DFT results

When Sc2MgRh (Immm) is calculated with r²SCAN, the number of electrons in occupied 3d states per Sc atom is 2.0, the Sc 3d-band center vs. EF (occupied states) is -1.59 eV, the number of electrons in occupied 4d states per Rh atom is 8.5 and the Rh 4d-band center vs. EF (occupied states) is -2.70 eV.
When YScTe2 (R3m) is calculated with r2SCAN+rVV10, the number of electrons in occupied 5p states per Te atom is 4.6 and the Te 5p-band center vs. EF (occupied states) is -4.43 eV.
When FeN2H6PO4 (P21/c, no. 14) is calculated with r2SCAN+U, the number of electrons in occupied 2p states per N atom is 4.4, the barycentre of the filled part of the N 2p band referenced to the valence band edge Ev is -4.93 eV, the number of electrons in occupied 1s states per H atom is 0.4 and the barycentre of the filled part of the H 1s band referenced to the valence band edge Ev is -6.38 eV.
When Ga4Zn3PdCa2 (P-4m2, no. 115) is calculated with r²SCAN, the number of electrons in occupied 4p states per Ga atom is 2.9 and the Ga 4p-band center vs. EF (occupied states) is -2.74 eV.
We ran r²SCAN on Pd2YEu (Amm2, no. 38) and found that its number of electrons in occupied 4d states per Pd atom is 9.3 and its Pd 4d-band center vs. EF (occupied states) is -3.24 eV.
When La4CNF2 (P2/m) is calculated with r²SCAN, the number of electrons in occupied 5d states per La atom is 1.8, the La 5d-band center vs. EF (occupied states) is -2.30 eV, the number of electrons in occupied 4f states per La atom is 0.2, the La 4f-band center vs. EF (occupied states) is -2.36 eV, the number of electrons in occupied 2p states per C atom is 3.0 and the C 2p-band center vs. EF (occupied states) is -1.92 eV.
We ran r²SCAN on Li2Ag4P6O18·2H2O (P-1) and found that its number of electrons in occupied 4d states per Ag atom is 9.9, its barycentre of the filled part of the Ag 4d band referenced to the valence band edge Ev is -1.25 eV, its number of electrons in occupied 1s states per H atom is 0.3, its barycentre of the filled part of the H 1s band referenced to the valence band edge Ev is -7.80 eV, its number of electrons in occupied 3p states per P atom is 1.1 and its barycentre of the filled part of the P 3p band referenced to the valence band edge Ev is -6.61 eV.
When V2KRbO6 (C2/c, no. 15) is calculated with r²SCAN, the number of electrons in occupied 4p states per Rb atom is 6.0, the barycentre of the filled part of the Rb 4p band referenced to the valence band edge Ev is -8.27 eV, the number of electrons in occupied 3p states per K atom is 6.0, the barycentre of the filled part of the K 3p band referenced to the valence band edge Ev is -11.13 eV, the number of electrons in occupied 3d states per V atom is 3.0 and the barycentre of the filled part of the V 3d band referenced to the valence band edge Ev is -2.80 eV.
When RuTlKO4 (P-1, no. 2) is calculated with r2SCAN+rVV10, the number of electrons in occupied 4d states per Ru atom is 5.5, the barycentre of the filled part of the Ru 4d band referenced to the valence band edge Ev is -5.28 eV, the number of electrons in occupied 2p states per O atom is 4.8 and the barycentre of the filled part of the O 2p band referenced to the valence band edge Ev is -3.55 eV.
When Al9Zn4La11 (Cmmm, no. 65) is calculated with r²SCAN, the number of electrons in occupied 3p states per Al atom is 2.1 and the Al 3p-band center vs. EF (occupied states) is -1.66 eV.
When Cu3La4O4S4 (I-42m, no. 121) is calculated with r²SCAN, the number of electrons in occupied 5d states per La atom is 1.3, the La 5d-band center vs. EF (occupied states) is -3.40 eV, the number of electrons in occupied 4f states per La atom is 0.2, the La 4f-band center vs. EF (occupied states) is -2.47 eV, the number of electrons in occupied 3d states per Cu atom is 9.7 and the Cu 3d-band center vs. EF (occupied states) is -2.10 eV.
When K2Cl3F6 (P-1, no. 2) is calculated with r²SCAN, the number of electrons in occupied 3p states per K atom is 6.0, the barycentre of the filled part of the K 3p band referenced to the valence band edge Ev is -11.02 eV, the number of electrons in occupied 3p states per Cl atom is 4.4, the barycentre of the filled part of the Cl 3p band referenced to the valence band edge Ev is -2.74 eV, the number of electrons in occupied 2p states per F atom is 5.4 and the barycentre of the filled part of the F 2p band referenced to the valence band edge Ev is -3.28 eV.
When ZnPdRhTi (I-4m2, no. 119) is calculated with r²SCAN, the number of electrons in occupied 3d states per Zn atom is 10 and the Zn 3d-band center vs. EF (occupied states) is -7.41 eV.
We ran r²SCAN on ZnCu2Ca (P63/mmc, no. 194) and found that its number of electrons in occupied 3d states per Cu atom is 9.8, its Cu 3d-band center vs. EF (occupied states) is -3.18 eV, its number of electrons in occupied 3d states per Zn atom is 10 and its Zn 3d-band center vs. EF (occupied states) is -7.43 eV.
We ran r²SCAN on AgYLa (Cmcm, no. 63) and found that its number of electrons in occupied 4d states per Ag atom is 9.7 and its Ag 4d-band center vs. EF (occupied states) is -5.04 eV.
We ran r2SCAN+U on Co2Mg3O7 (Cmc21, no. 36) and found that its number of electrons in occupied 3d states per Co atom is 6.9, its barycentre of the filled part of the Co 3d band referenced to the valence band edge Ev is -3.51 eV, its number of electrons in occupied 2p states per O atom is 5.1 and its barycentre of the filled part of the O 2p band referenced to the valence band edge Ev is -2.52 eV.